We ran PBE0 on Ge3PbSe2Sn4Te6 in Pm (remark: doubtful: it includes the strain energy of another functional's geometry) and found that its energy relative to the composition-weighted average of Sn2Ge2SeTe3 and Sn2Pb2SeTe3 in their R3m forms is -0.666 meV per atom.